First-principles data

crystal, space group, method, density of states within about 0.2 eV of the Fermi level [states/eV per atom]
Au7Si2, "P-3m1, No. 164", HSEsol, 0.227